Calculated properties

At the LAK with a full core hole on r2SCAN geometries level, an O atom (of a hydroxyl; neighbours Ga at 1.91 Å (which has 4 O), Zn at 2.19 Å (4 O), In at 2.37 Å (6 O); H at 0.989 Å; 0.99 Å from the defect) at interstitial H (charge +1; as a hydroxyl; nearest metals Ga at 2.3 Å, Zn at 2.3 Å, Ga at 2.4 Å, Ga at 2.5 Å and In at 2.8 Å) in amorphous In-Ga-Zn oxide (In:Ga:Zn = 1:4:1) (1 eV broadening, energy scale calibrated to ZnO's measured peak) (remark: not checked against measurements; a learned potential made the glass) shows an O K-edge absorption cross section at the 1st of 3 peaks of 1.28 Mb, an O K-edge XAS peak cross-section (peak 2 of 3) of 1.26 Mb and an O K-edge XAS peak height (absolute cross section, 3rd of 3 peaks) of 0.39 Mb. At the LAK with a full core hole on r2SCAN geometries level, an O atom (neighbours In at 2.09 Å (which has 6 O), In at 2.10 Å (5 O), In at 2.11 Å (6 O)) in InGaZnO4 quenched into the amorphous state at 3 K ps⁻¹ (defect-free, quenched sample 8, 1 eV broadening, energy scale calibrated to ZnO's measured peak) (remark: not checked against measurements; a learned potential made the glass) shows an O K-edge absorption cross section at the 1st of 3 peaks of 1.12 Mb, an O K-edge XAS peak cross-section (peak 2 of 3) of 0.83 Mb and an O K-edge XAS peak height (absolute cross section, 3rd of 3 peaks) of 0.37 Mb. According to r2SCAN with half a core hole, an O atom (neighbours Ga at 1.94 Å (which has 5 O), Zn at 1.99 Å (4 O), In at 2.15 Å (6 O)) in amorphous phase of In-Ga-Zn-O with 2:3:1 cation stoichiometry (defect-free, quenched sample 5, 1 eV broadening, energy scale calibrated to ZnO's measured peak) (remark: not checked against measurements; a learned potential made the glass) has an O K-edge absorption cross section at the 1st of 5 peaks of 0.88 Mb, an O K-edge XAS peak cross-section (peak 2 of 5) of 0.85 Mb, an O K-edge XAS peak height (absolute cross section, 3rd of 5 peaks) of 0.88 Mb, an O K-edge absorption cross section at the 4th of 5 peaks of 0.83 Mb and an O K-edge absorption cross section at the 5th of 5 peaks of 0.46 Mb. According to LAK with a full core hole on r2SCAN geometries, an O atom (neighbours Ga at 1.83 Å (which has 4 O), In at 2.12 Å (6 O), In at 2.18 Å (6 O)) in amorphous In-Ga-O with In:Ga = 2:1 (defect-free, quenched sample 1, 1 eV broadening, energy scale calibrated to ZnO's measured peak) (remark: not checked against measurements; a learned potential made the glass) has an O K-edge absorption cross section at the 1st of 2 peaks of 0.91 Mb and an O K-edge XAS peak cross-section (peak 2 of 2) of 0.92 Mb. According to r2SCAN with a full core hole, an O atom (neighbours Zn at 1.93 Å (which has 5 O), In at 2.06 Å (6 O), In at 2.07 Å (5 O)) in amorphous In-Ga-Zn oxide (In:Ga:Zn = 4:2:3) (defect-free, quenched sample 5, 1 eV broadening, energy scale calibrated to ZnO's measured peak) (remark: not checked against measurements; a learned potential made the glass) has an O K-edge absorption cross section at the 1st of 3 peaks of 0.90 Mb, an O K-edge XAS peak cross-section (peak 2 of 3) of 0.91 Mb and an O K-edge XAS peak height (absolute cross section, 3rd of 3 peaks) of 0.74 Mb. At the LAK with a full core hole on r2SCAN geometries level, an O atom (neighbours Zn at 1.93 Å (which has 4 O), Zn at 2.07 Å (3 O), In at 2.16 Å (6 O), In at 2.41 Å (6 O); 3.54 Å from the defect) at an O vacancy (charge 0; the missing O was bonded to 1 In and 2 Zn; nearest metals Zn at 1.7 Å, In at 1.8 Å, Zn at 2.4 Å, In at 3.5 Å and In at 3.5 Å) in amorphous In-Zn-O with In:Zn = 2:1 (1 eV broadening, energy scale calibrated to ZnO's measured peak) (remark: not checked against measurements; a learned potential made the glass; includes a lasting rearrangement of the glass) shows an O K-edge absorption cross section at the 1st of 5 peaks of 1.12 Mb, an O K-edge XAS peak cross-section (peak 2 of 5) of 0.51 Mb, an O K-edge XAS peak height (absolute cross section, 3rd of 5 peaks) of 0.51 Mb, an O K-edge absorption cross section at the 4th of 5 peaks of 0.52 Mb and an O K-edge absorption cross section at the 5th of 5 peaks of 0.48 Mb. According to r2SCAN with half a core hole, an O atom (of a hydroxyl; neighbours Ga at 1.93 Å (which has 5 O), Ga at 2.11 Å (6 O), In at 2.62 Å (6 O); H at 0.982 Å; 0.98 Å from the defect) at interstitial H (charge +1; as a hydroxyl; nearest metals Ga at 2.4 Å, In at 2.6 Å, Ga at 2.6 Å, In at 2.9 Å and In at 2.9 Å) in amorphous phase of In-Ga-Zn-O with 3:1:1 cation stoichiometry (1 eV broadening, energy scale calibrated to ZnO's measured peak) (remark: not checked against measurements; a learned potential made the glass) has an O K-edge absorption cross section at the 1st of 3 peaks of 1.01 Mb, an O K-edge XAS peak cross-section (peak 2 of 3) of 1.39 Mb and an O K-edge XAS peak height (absolute cross section, 3rd of 3 peaks) of 1.21 Mb. At the r2SCAN with half a core hole level, an O atom (neighbours Zn at 1.95 Å (which has 4 O), Zn at 1.95 Å (4 O), Zn at 1.98 Å (4 O), Zn at 2.06 Å (5 O)) in amorphous Ga-Zn-O with Ga:Zn = 1:5 (defect-free, quenched sample 2, 1 eV broadening, energy scale calibrated to ZnO's measured peak) (remark: not checked against measurements; a learned potential made the glass) shows an O K-edge absorption cross section at the 1st of 3 peaks of 0.88 Mb, an O K-edge XAS peak cross-section (peak 2 of 3) of 1.23 Mb and an O K-edge XAS peak height (absolute cross section, 3rd of 3 peaks) of 0.77 Mb. At the r2SCAN with a full core hole level, an O atom (neighbours Zn at 1.86 Å (which has 4 O), Zn at 1.89 Å (4 O), In at 2.10 Å (6 O)) in amorphous phase of In-Ga-Zn-O with 2:1:2 cation stoichiometry (defect-free, quenched sample 6, 1 eV broadening, energy scale calibrated to ZnO's measured peak) (remark: not checked against measurements; a learned potential made the glass) shows an O K-edge absorption cross section at the 1st of 4 peaks of 0.90 Mb, an O K-edge XAS peak cross-section (peak 2 of 4) of 0.75 Mb, an O K-edge XAS peak height (absolute cross section, 3rd of 4 peaks) of 0.55 Mb and an O K-edge absorption cross section at the 4th of 4 peaks of 0.51 Mb. At the r2SCAN with a full core hole level, an O atom (neighbours Ga at 1.88 Å (which has 6 O), Ga at 1.92 Å (5 O), Zn at 1.94 Å (4 O), Zn at 2.37 Å (5 O)) in amorphous phase of In-Ga-Zn-O with 3:2:1 cation stoichiometry (defect-free, quenched sample 6, 1 eV broadening, energy scale calibrated to ZnO's measured peak) (remark: not checked against measurements; a learned potential made the glass) shows an O K-edge absorption cross section at the 1st of 3 peaks of 1.43 Mb, an O K-edge XAS peak cross-section (peak 2 of 3) of 0.80 Mb and an O K-edge XAS peak height (absolute cross section, 3rd of 3 peaks) of 0.65 Mb. According to LAK with a full core hole on r2SCAN geometries, an O atom (neighbours Ga at 1.88 Å (which has 4 O), Zn at 1.93 Å (4 O), Ga at 1.96 Å (5 O)) in amorphous Ga-Zn-O with Ga:Zn = 1:1 (defect-free, quenched sample 1, 1 eV broadening, energy scale calibrated to ZnO's measured peak) (remark: not checked against measurements; a learned potential made the glass) has an O K-edge absorption cross section at the 1st of 4 peaks of 1.26 Mb, an O K-edge XAS peak cross-section (peak 2 of 4) of 0.96 Mb, an O K-edge XAS peak height (absolute cross section, 3rd of 4 peaks) of 0.49 Mb and an O K-edge absorption cross section at the 4th of 4 peaks of 0.46 Mb. At the LAK with a full core hole on r2SCAN geometries level, an O atom (neighbours In at 2.07 Å (which has 5 O), In at 2.19 Å (5 O), In at 2.19 Å (6 O)) in amorphous phase of In-Ga-Zn-O with 10:1:1 cation stoichiometry (defect-free, quenched sample 5, 1 eV broadening, energy scale calibrated to ZnO's measured peak) (remark: not checked against measurements; a learned potential made the glass) shows an O K-edge absorption cross section at the 1st of 4 peaks of 1.10 Mb, an O K-edge XAS peak cross-section (peak 2 of 4) of 0.59 Mb, an O K-edge XAS peak height (absolute cross section, 3rd of 4 peaks) of 0.78 Mb and an O K-edge absorption cross section at the 4th of 4 peaks of 0.38 Mb. At the r2SCAN with a full core hole level, an O atom (of a hydroxyl; neighbours Ga at 1.88 Å (which has 4 O), Ga at 1.94 Å (5 O); H at 0.976 Å; 0.98 Å from the defect) at interstitial H (charge +1; as a hydroxyl; nearest metals Ga at 2.4 Å, Ga at 2.5 Å, Ga at 3.0 Å, Ga at 3.1 Å and Ga at 3.2 Å) in amorphous Ga2O3 (1 eV broadening, energy scale calibrated to ZnO's measured peak) (remark: not checked against measurements; a learned potential made the glass) shows an O K-edge absorption cross section at the 1st of 2 peaks of 1.72 Mb and an O K-edge XAS peak cross-section (peak 2 of 2) of 0.76 Mb. At the LAK with a full core hole on r2SCAN geometries level, an O atom (neighbours Zn at 1.91 Å (which has 3 O), Zn at 2.07 Å (4 O), Zn at 2.14 Å (4 O), In at 2.14 Å (5 O); 2.35 Å from the defect) at an O vacancy (charge +2; the missing O was bonded to 1 In and 3 Zn; nearest metals Zn at 1.7 Å, Zn at 1.9 Å, Zn at 2.5 Å, In at 2.7 Å and Zn at 3.3 Å) in amorphous In-Zn-O with In:Zn = 1:5 (1 eV broadening, energy scale calibrated to ZnO's measured peak) (remark: not checked against measurements; a learned potential made the glass; includes a lasting rearrangement of the glass) shows an O K-edge absorption cross section at the 1st of 2 peaks of 1.14 Mb and an O K-edge XAS peak cross-section (peak 2 of 2) of 0.49 Mb. According to LAK with a full core hole on r2SCAN geometries, an O atom (neighbours Zn at 1.95 Å (which has 4 O), In at 2.12 Å (4 O), In at 2.15 Å (4 O), Zn at 2.26 Å (4 O); 2.56 Å from the defect) at an O vacancy (charge 0; the missing O was bonded to 1 In, 1 Ga and 2 Zn; nearest metals Ga at 1.6 Å, Zn at 1.7 Å, In at 2.1 Å, Zn at 2.6 Å and Ga at 3.3 Å) in amorphous phase of In-Ga-Zn-O with 1:1:4 cation stoichiometry (1 eV broadening, energy scale calibrated to ZnO's measured peak) (remark: not checked against measurements; a learned potential made the glass) has an O K-edge absorption cross section at the 1st of 3 peaks of 0.94 Mb, an O K-edge XAS peak cross-section (peak 2 of 3) of 0.97 Mb and an O K-edge XAS peak height (absolute cross section, 3rd of 3 peaks) of 0.50 Mb. According to r2SCAN with a full core hole, an O atom (neighbours Ga at 1.83 Å (which has 4 O), Ga at 1.87 Å (5 O), Zn at 2.07 Å (5 O)) in amorphous Ga-Zn-O with Ga:Zn = 5:1 (defect-free, quenched sample 2, 1 eV broadening, energy scale calibrated to ZnO's measured peak) (remark: not checked against measurements; a learned potential made the glass) has an O K-edge absorption cross section at the 1st of 2 peaks of 1.10 Mb and an O K-edge XAS peak cross-section (peak 2 of 2) of 1.31 Mb.